DFT results

Task: estimate the DD-RSH-CAM result for Y_Ta in B-Ta2O5.
Answer: ZPL position for electron capture by a center of charge -1 3.57 eV, relaxation energy for electron capture in charge state -1 1.82 eV, average phonon energy for electron capture in charge state -1 52 meV, S (Huang–Rhys, lower bound) for e⁻ capture at q = -1 35.1, classical NMP barrier (e⁻ capture, initial charge state -1) 0.42 eV and PL peak position for radiative electron capture by the -1 charge state 1.75 eV

Q: What does hybrid DFT (HSE06) give for Ru_As in As2Se3 (No. 12) (4i Wyckoff site, 6 Se neighbours, mean distance 2.68 Å) (remark: may be too deep; this method missed its lab check on levels)?
A: The ZPL (h⁺ capture at q = -1) is 0.63 eV, the lattice reorganization energy λ (h⁺ capture, initial q = -1) is 0.12 eV, the emission maximum assuming radiative hole capture by a center of charge -1 is 0.51 eV and the full width at half maximum of the emission band at 300 K for hole capture at charge -1 is 0.18 eV.

Task: estimate the r2SCAN+rVV10 with HSE06 band edges result for Al_i in ordered InAs0.25P0.75 (No. 215) (ordered alloy) (remark: a lower state may be missing; an unsure finite-size correction).
Answer: ZPL (h⁺ capture at q = +2) 0.66 eV

Q: What does r2SCAN+rVV10 with HSE06 band edges give for Ca on Mo's site in 2H-MoS2 (P63/mmc)?
A: The ZPL (h⁺ capture at q = -2) is 0.78 eV, the lattice reorganization energy λ (h⁺ capture, initial q = -2) is 0.04 eV and the full width at half maximum of the emission band at 300 K for hole capture at charge -2 is 0.11 eV.

Task: estimate the hybrid DFT (HSE06) result for C_Si in quartz (SiO2) (No. 154) (remark: a charge may not be stable).
Answer: ZPL position for electron capture by a center of charge +1 6.94 eV, relaxation energy for electron capture in charge state +1 2.94 eV, average phonon energy for electron capture in charge state +1 63 meV, S (Huang–Rhys, lower bound) for e⁻ capture at q = +1 46.6, classical NMP barrier (e⁻ capture, initial charge state +1) 1.37 eV and PL peak position for radiative electron capture by the +1 charge state 4.01 eV

Task: estimate the hybrid DFT (HSE06) result for Ir on Zn's site in ZnInGaO4 (R3m).
Answer: ZPL position for electron capture by a center of charge +3 1.67 eV, relaxation energy for electron capture in charge state +3 1.21 eV, average phonon energy for electron capture in charge state +3 74 meV, S (Huang–Rhys, lower bound) for e⁻ capture at q = +3 16.4 and classical NMP barrier (e⁻ capture, initial charge state +3) 0.04 eV

Task: estimate the DD-RSH-CAM result for Mo on Y's site in cubic Y2O3 (Ia-3) (on the 8a site with 6 O neighbours at a mean 2.28 Å).
Answer: ZPL position for electron capture by a center of charge +2 3.79 eV, relaxation energy for electron capture in charge state +2 1.19 eV, average phonon energy for electron capture in charge state +2 80 meV, S (Huang–Rhys, lower bound) for e⁻ capture at q = +2 14.8, classical NMP barrier (e⁻ capture, initial charge state +2) 1.42 eV and PL peak position for radiative electron capture by the +2 charge state 2.60 eV

Q: What does hybrid DFT (HSE06) give for Fe_i in β-MoSi2 (No. 180) (remark: an unsure finite-size correction; a lower state may be missing; this method missed its lab check on levels)?
A: The ZPL position for electron capture by a center of charge -1 is 0.32 eV, the relaxation energy for electron capture in charge state -1 is 0.14 eV, the average phonon energy for electron capture in charge state -1 is 52 meV, the S (Huang–Rhys, lower bound) for e⁻ capture at q = -1 is 2.8 and the classical NMP barrier (e⁻ capture, initial charge state -1) is 0.05 eV.

Q: What does DD-RSH-CAM give for C_Sn in rutile SnO2?
A: The ZPL (h⁺ capture at q = 0) is 2.44 eV, the lattice reorganization energy λ (h⁺ capture, initial q = 0) is 1.24 eV, the average phonon energy for hole capture in charge state 0 is 68 meV, the Huang–Rhys factor S (lower bound, hole capture, q = 0) is 18.1, the classical barrier ΔEb for non-radiative hole capture in the 0 charge state is 0.29 eV and the emission maximum assuming radiative hole capture by a center of charge 0 is 1.21 eV.

Task: estimate the r2SCAN+rVV10 with HSE06 band edges result for Pt_W in 2H-WSe2 (No. 194).
Answer: ZPL (h⁺ capture at q = -1) 0.79 eV, lattice reorganization energy λ (h⁺ capture, initial q = -1) 0.08 eV and full width at half maximum of the emission band at 300 K for hole capture at charge -1 0.15 eV

Task: estimate the r2SCAN with HSE06 band edges + a polaron self-interaction correction result for Li_Be in α-BeO (remark: this method missed its lab check on levels).
Answer: ZPL position for electron capture by a center of charge 0 7.71 eV, relaxation energy for electron capture in charge state 0 1.35 eV, average phonon energy for electron capture in charge state 0 107 meV, S (Huang–Rhys, lower bound) for e⁻ capture at q = 0 12.6, classical NMP barrier (e⁻ capture, initial charge state 0) 7.53 eV and free-to-bound emission linewidth at 300 K (electron capture in charge state 0) 0.91 eV

Task: estimate the r2SCAN with HSE06 band edges + a polaron self-interaction correction result for Y_Hf in ordered Hf0.5Zr0.5O2 (No. 4) (ordered alloy) (remark: a charge may not be stable; this method missed its lab check on levels).
Answer: ZPL position for electron capture by a center of charge 0 4.88 eV, relaxation energy for electron capture in charge state 0 1.12 eV, average phonon energy for electron capture in charge state 0 52 meV, S (Huang–Rhys, lower bound) for e⁻ capture at q = 0 21.5, classical NMP barrier (e⁻ capture, initial charge state 0) 3.15 eV and free-to-bound emission linewidth at 300 K (electron capture in charge state 0) 0.65 eV

Q: What does DD-RSH-CAM give for Sb_In in ordered In0.75Al0.25As (No. 215) (ordered alloy)?
A: The ZPL (h⁺ capture at q = +1) is 0.77 eV, the lattice reorganization energy λ (h⁺ capture, initial q = +1) is 0.20 eV, the average phonon energy for hole capture in charge state +1 is 25 meV, the Huang–Rhys factor S (lower bound, hole capture, q = +1) is 7.7, the classical barrier ΔEb for non-radiative hole capture in the +1 charge state is 0.43 eV and the emission maximum assuming radiative hole capture by a center of charge +1 is 0.58 eV.

Task: estimate the hybrid DFT (HSE06) result for Ti_Si in beta-Si3N4 (remark: this method missed its lab check on levels).
Answer: ZPL (h⁺ capture at q = -1) 3.58 eV, lattice reorganization energy λ (h⁺ capture, initial q = -1) 0.76 eV, average phonon energy for hole capture in charge state -1 108 meV, Huang–Rhys factor S (lower bound, hole capture, q = -1) 7.0, classical barrier ΔEb for non-radiative hole capture in the -1 charge state 2.63 eV and emission maximum assuming radiative hole capture by a center of charge -1 2.82 eV

Task: estimate the hybrid DFT (HSE06) result for interstitial B in ferroelectric LiNbO3 (R3c) (remark: a lower state may be missing; a less sure level; this method missed its lab check on levels).
Answer: ZPL (h⁺ capture at q = +2) 4.23 eV, lattice reorganization energy λ (h⁺ capture, initial q = +2) 0.59 eV, average phonon energy for hole capture in charge state +2 98 meV, Huang–Rhys factor S (lower bound, hole capture, q = +2) 6.0, classical barrier ΔEb for non-radiative hole capture in the +2 charge state 5.67 eV and emission maximum assuming radiative hole capture by a center of charge +2 3.64 eV

Q: What does DD-RSH-CAM give for Al_i in anatase (TiO2) (remark: a lower state may be missing; this method missed its lab check on levels)?
A: The ZPL (h⁺ capture at q = +2) is 4.46 eV, the lattice reorganization energy λ (h⁺ capture, initial q = +2) is 1.09 eV, the average phonon energy for hole capture in charge state +2 is 93 meV, the Huang–Rhys factor S (lower bound, hole capture, q = +2) is 11.7, the classical barrier ΔEb for non-radiative hole capture in the +2 charge state is 2.62 eV and the emission maximum assuming radiative hole capture by a center of charge +2 is 3.38 eV.

Task: estimate the hybrid DFT (HSE06) result for B_N in ordered In0.125Al0.875N (No. 8) (ordered compound, not a random alloy, Wyckoff site 2a, 4 × Al at d_avg = 1.94 Å).
Answer: ZPL (h⁺ capture at q = -1) 2.56 eV, lattice reorganization energy λ (h⁺ capture, initial q = -1) 0.73 eV, average phonon energy for hole capture in charge state -1 69 meV, Huang–Rhys factor S (lower bound, hole capture, q = -1) 10.6, classical barrier ΔEb for non-radiative hole capture in the -1 charge state 1.15 eV and emission maximum assuming radiative hole capture by a center of charge -1 1.83 eV

Task: estimate the hybrid DFT (HSE06) result for La on Al's site in YAG (Y3Al5O12) (Ia-3d) (on the 16a site with 6 O neighbours at a mean 1.92 Å) (remark: a charge may not be stable).
Answer: ZPL position for electron capture by a center of charge +1 5.90 eV, relaxation energy for electron capture in charge state +1 1.50 eV, average phonon energy for electron capture in charge state +1 65 meV, S (Huang–Rhys, lower bound) for e⁻ capture at q = +1 23.1, classical NMP barrier (e⁻ capture, initial charge state +1) 3.22 eV and PL peak position for radiative electron capture by the +1 charge state 4.40 eV

Q: What does DD-RSH-CAM give for Pt_Ga in CuAu-ordered Ga0.5Al0.5As (No. 115) (ordered alloy)?
A: The ZPL position for electron capture by a center of charge 0 is 1.17 eV, the relaxation energy for electron capture in charge state 0 is 0.14 eV, the average phonon energy for electron capture in charge state 0 is 29 meV, the S (Huang–Rhys, lower bound) for e⁻ capture at q = 0 is 4.9, the classical NMP barrier (e⁻ capture, initial charge state 0) is 1.86 eV and the PL peak position for radiative electron capture by the 0 charge state is 1.03 eV.

Q: What does r2SCAN with HSE06 band edges + a polaron self-interaction correction give for B_Hf in HfO2 (No. 29) (remark: a charge may not be stable; this method missed its lab check on levels)?
A: The ZPL position for electron capture by a center of charge 0 is 4.91 eV, the relaxation energy for electron capture in charge state 0 is 1.20 eV, the average phonon energy for electron capture in charge state 0 is 56 meV, the S (Huang–Rhys, lower bound) for e⁻ capture at q = 0 is 21.4, the classical NMP barrier (e⁻ capture, initial charge state 0) is 2.84 eV and the free-to-bound emission linewidth at 300 K (electron capture in charge state 0) is 0.69 eV.

Q: What does r2SCAN with HSE06 band edges + a polaron self-interaction correction give for Mg_Si in sinoite (Si2ON2) (remark: an unsure finite-size correction; a charge may not be stable)?
A: The ZPL position for electron capture by a center of charge -1 is 4.11 eV, the relaxation energy for electron capture in charge state -1 is 1.03 eV, the average phonon energy for electron capture in charge state -1 is 96 meV, the S (Huang–Rhys, lower bound) for e⁻ capture at q = -1 is 10.8, the classical NMP barrier (e⁻ capture, initial charge state -1) is 2.29 eV and the free-to-bound emission linewidth at 300 K (electron capture in charge state -1) is 0.76 eV.

Task: estimate the DD-RSH-CAM result for Nb_Si in 4H-SiC (Wyckoff 2a site, 4-fold coordinated by C, mean neighbour distance 1.88 Å).
Answer: ZPL (h⁺ capture at q = 0) 2.22 eV, lattice reorganization energy λ (h⁺ capture, initial q = 0) 0.37 eV, average phonon energy for hole capture in charge state 0 86 meV, Huang–Rhys factor S (lower bound, hole capture, q = 0) 4.3, classical barrier ΔEb for non-radiative hole capture in the 0 charge state 2.34 eV and emission maximum assuming radiative hole capture by a center of charge 0 1.85 eV

Task: estimate the DD-RSH-CAM result for P on O's site in alpha-quartz GeO2 (P3121) (remark: this method missed its lab check on levels).
Answer: ZPL (h⁺ capture at q = -1) 6.16 eV, lattice reorganization energy λ (h⁺ capture, initial q = -1) 0.98 eV, average phonon energy for hole capture in charge state -1 66 meV, Huang–Rhys factor S (lower bound, hole capture, q = -1) 14.9, classical barrier ΔEb for non-radiative hole capture in the -1 charge state 6.83 eV and emission maximum assuming radiative hole capture by a center of charge -1 5.18 eV

Q: What does hybrid DFT (HSE06) give for Na_B in Al7BN8 (No. 8) (ordered alloy)?
A: The ZPL position for electron capture by a center of charge -1 is 3.77 eV, the relaxation energy for electron capture in charge state -1 is 0.78 eV, the average phonon energy for electron capture in charge state -1 is 82 meV, the S (Huang–Rhys, lower bound) for e⁻ capture at q = -1 is 9.5, the classical NMP barrier (e⁻ capture, initial charge state -1) is 2.89 eV and the PL peak position for radiative electron capture by the -1 charge state is 3.00 eV.